Calculated properties

Formula, Case, Functional, Remark, Result
low-density amorphous SiO2 network, "one N2 molecule, at the bottleneck of one simulation cell, within a ring of 8 Si and 8 O, centered 2.37 Å from the nearest atom of the unperturbed glass, shortest contact N···O 2.64 Å", transition-state theory on r2SCAN+rVV10, not checked against measurements; the glass is a bond-switching model; uncertain by an order of magnitude or more; a real film may be far more permeable, "log10 permeability coefficient (mol m⁻¹ s⁻¹ Pa⁻¹) for that cell at 25 °C, dilute gas -24.0; log10 permeability coefficient (mol m⁻¹ s⁻¹ Pa⁻¹) for that cell at 200 °C, dilute gas -20.7; log10 permeability coefficient (mol m⁻¹ s⁻¹ Pa⁻¹) for that cell at 400 °C, dilute gas -18.9; log10 permeability coefficient (mol m⁻¹ s⁻¹ Pa⁻¹) for that cell at 900 °C, dilute gas -17.0"
amorphous silicon oxycarbide with 9% C and no H (modelled as Si42C10O64), one Kr atom, transition-state theory on PBE0-D3(BJ) on r2SCAN+rVV10 geometries, not checked against measurements; the glass is a bond-switching model; may hold only below about 10^4 Pa; uncertain by an order of magnitude or more; a real film may be far more permeable, "5-cell median of log₁₀ permeability at 25 °C in the dilute limit, with permeability in mol·m/(m²·s·Pa) -36.6"
phosphosilicate glass (PSG) with P:Si = 1:8 (Si32P4O74 model), "one N2 molecule, at the bottleneck of one simulation cell, within a ring of 9 Si and 9 O, centered 1.45 Å from the nearest atom of the unperturbed glass, shortest contact N···O 2.60 Å", transition-state theory on r2SCAN+rVV10, not checked against measurements; the glass is a bond-switching model; uncertain by an order of magnitude or more; a real film may be far more permeable, "log10 permeability coefficient (mol m⁻¹ s⁻¹ Pa⁻¹) for that cell at 25 °C, dilute gas -32.1; log10 permeability coefficient (mol m⁻¹ s⁻¹ Pa⁻¹) for that cell at 200 °C, dilute gas -25.8; log10 permeability coefficient (mol m⁻¹ s⁻¹ Pa⁻¹) for that cell at 400 °C, dilute gas -22.6; log10 permeability coefficient (mol m⁻¹ s⁻¹ Pa⁻¹) for that cell at 900 °C, dilute gas -19.2"
porous organosilicate glass (SiCOH) with two methyl groups to three Si (modelled as Si27C18O45H54), "one HCl molecule, at one cell's bottleneck, centred 3.06 Å from the nearest atom of the undisturbed glass, closest contact H to H 2.10 Å", transition-state theory on r2SCAN+rVV10, "not checked against measurements; the glass is a bond-switching model; a lower path may be missing; the top is approximate, as no saddle converged; uncertain by an order of magnitude or more; a real film may be far more permeable", "log10 permeability coefficient (mol m⁻¹ s⁻¹ Pa⁻¹) for that cell at 200 °C, dilute gas -11.3; log10 permeability coefficient (mol m⁻¹ s⁻¹ Pa⁻¹) for that cell at 400 °C, dilute gas -11.8"
a-C:H network whose H atomic fraction is 36% (represented by C96H54), "one CO molecule, passing through the 21-membered carbon ring at one cell's bottleneck, centered 1.32 Å from the nearest atom of the glass before gas insertion, closest approach O to H 2.03 Å", transition-state theory on r2SCAN+rVV10, "not checked against measurements; the glass is a bond-switching model; for the intact gas, which may also react with the glass; uncertain by an order of magnitude or more; a real film may be far more permeable", "log10 permeability coefficient (mol m⁻¹ s⁻¹ Pa⁻¹) for that cell at 25 °C, dilute gas -36.1; log10 permeability coefficient (mol m⁻¹ s⁻¹ Pa⁻¹) for that cell at 200 °C, dilute gas -28.5; log10 permeability coefficient (mol m⁻¹ s⁻¹ Pa⁻¹) for that cell at 400 °C, dilute gas -24.6"
organosilicate glass (SiCOH) with CH2 as a quarter of its bridges (modelled as Si32C16O48H32), "one HCl molecule, at one cell's bottleneck, in a ring of 9 Si, 3 C and 6 O atoms, centred 0.81 Å from the nearest atom of the undisturbed glass, closest contact H to O 1.61 Å", transition-state theory on r2SCAN+rVV10, "not checked against measurements; the glass is a bond-switching model; the top is approximate, as no saddle converged; uncertain by an order of magnitude or more; a real film may be far more permeable", "log10 permeability coefficient (mol m⁻¹ s⁻¹ Pa⁻¹) for that cell at 200 °C, dilute gas -27.4; log10 permeability coefficient (mol m⁻¹ s⁻¹ Pa⁻¹) for that cell at 400 °C, dilute gas -23.9"
hydrogenated a-SiCN containing 21 atom % H (Si46N32C26H28 supercell), one H2 molecule, transition-state theory on PBE0-D3(BJ) on r2SCAN+rVV10 geometries, "not checked against measurements; the glass is a bond-switching model; for the intact gas, which may also react with the glass; uncertain by an order of magnitude or more; a real film may be far more permeable", "5-cell median of log₁₀ permeability at 25 °C in the dilute limit, with permeability in mol·m/(m²·s·Pa) -27.1; 5-cell median of log₁₀ permeability at 200 °C in the dilute limit, with permeability in mol·m/(m²·s·Pa) -22.0; 5-cell median of log₁₀ permeability at 400 °C in the dilute limit, with permeability in mol·m/(m²·s·Pa) -19.4"
organosilicate glass (SiCOH) with one methyl group to each Si (modelled as Si22C22O33H66), "one NH3 molecule, at one cell's bottleneck, centred 2.1 Å from the nearest atom of the undisturbed glass, closest contact H to H 2.14 Å", transition-state theory on r2SCAN+rVV10, "not checked against measurements; the glass is a bond-switching model; the gas only turns or shifts at the saddle; one of the path's saddles is unconfirmed, so the barrier may be too low; a lower path may be missing; uncertain by an order of magnitude or more; a real film may be far more permeable", "log10 permeability coefficient (mol m⁻¹ s⁻¹ Pa⁻¹) for that cell at 25 °C, dilute gas -15.5; log10 permeability coefficient (mol m⁻¹ s⁻¹ Pa⁻¹) for that cell at 200 °C, dilute gas -15.3; log10 permeability coefficient (mol m⁻¹ s⁻¹ Pa⁻¹) for that cell at 400 °C, dilute gas -15.1"
Si4O5N2 glass, one HF molecule, transition-state theory on r2SCAN+rVV10, "not checked against measurements; a learned potential made the glass; may hold only below about 10^3 Pa; for the intact gas, which may also react with the glass; uncertain by an order of magnitude or more; a real film may be far more permeable; in some cells the gas reacts beyond the saddle, or one of the path's saddles is unconfirmed, so the barrier may be too low, or the top is approximate, as no saddle converged", "5-cell median of log₁₀ permeability at 25 °C in the dilute limit, with permeability in mol·m/(m²·s·Pa) -23.5"
"amorphous SiBCN (hydrogen content 8 at.%, cell composition Si28B24N54C8H10)", "one NH3 molecule, at one cell's bottleneck, in a ring of 4 Si, 5 B and 9 N atoms, centred 1.65 Å from the nearest atom of the undisturbed glass, closest contact N to H 1.84 Å", transition-state theory on r2SCAN+rVV10, "not checked against measurements; the glass is a bond-switching model; may hold only below about 10^-8 Pa; for the intact gas, which may also react with the glass; a lower path may be missing; uncertain by an order of magnitude or more; a real film may be far more permeable", "log10 permeability coefficient (mol m⁻¹ s⁻¹ Pa⁻¹) for that cell at 25 °C, dilute gas -19.1"
hydrogenated a-Si containing 10 atomic percent hydrogen (represented by H12Si108), one CO2 molecule, transition-state theory on rev-vdW-DF2 on r2SCAN+rVV10 geometries, "not checked against measurements; a learned potential made the glass; for the intact gas, which may also react with the glass; may be too low, as a cell with no path isn't counted; uncertain by an order of magnitude or more; a real film may be far more permeable", "log10 of the permeability in mol/(m s Pa) (dilute gas, 25 °C, median from one cell) -41.1; log10 of the permeability in mol/(m s Pa) (dilute gas, 200 °C, median from one cell) -31.8; log10 of the permeability in mol/(m s Pa) (dilute gas, 400 °C, median from one cell) -27.0"
Si36O75H6 model of amorphous SiO2 with a 1:6 OH-to-Si ratio, one He atom, transition-state theory on r2SCAN on r2SCAN+rVV10 geometries, not checked against measurements; the glass is a bond-switching model; uncertain by an order of magnitude or more; a real film may be far more permeable, "5-cell median of log₁₀ permeability at 25 °C in the dilute limit, with permeability in mol·m/(m²·s·Pa) -18.1; 5-cell median of log₁₀ permeability at 200 °C in the dilute limit, with permeability in mol·m/(m²·s·Pa) -16.3; 5-cell median of log₁₀ permeability at 400 °C in the dilute limit, with permeability in mol·m/(m²·s·Pa) -15.4"
Ta2O5 glass, one H2O molecule, transition-state theory on r2SCAN on r2SCAN+rVV10 geometries, "not checked against measurements; a learned potential made the glass; for the intact gas, which may also react with the glass; uncertain by an order of magnitude or more; a real film may be far more permeable; in some cells a lower path may be missing, or the top is approximate, as no saddle converged, or the gas reacts beyond the saddle, or one of the path's saddles is unconfirmed, so the barrier may be too low", "5-cell median of log₁₀ permeability at 200 °C in the dilute limit, with permeability in mol·m/(m²·s·Pa) -29.2; 5-cell median of log₁₀ permeability at 400 °C in the dilute limit, with permeability in mol·m/(m²·s·Pa) -25.1"
borophosphosilicate glass with three B and two P to 14 Si (modelled as Si28B6P4O75), one Kr atom, transition-state theory on r2SCAN+rVV10, not checked against measurements; the glass is a bond-switching model; uncertain by an order of magnitude or more; a real film may be far more permeable; in some cells counted from a lower form of the glass, "5-cell median of log₁₀ permeability at 25 °C in the dilute limit, with permeability in mol·m/(m²·s·Pa) -40.4; 5-cell median of log₁₀ permeability at 200 °C in the dilute limit, with permeability in mol·m/(m²·s·Pa) -30.7; 5-cell median of log₁₀ permeability at 400 °C in the dilute limit, with permeability in mol·m/(m²·s·Pa) -25.8; 5-cell median of log₁₀ permeability at 900 °C in the dilute limit, with permeability in mol·m/(m²·s·Pa) -20.8"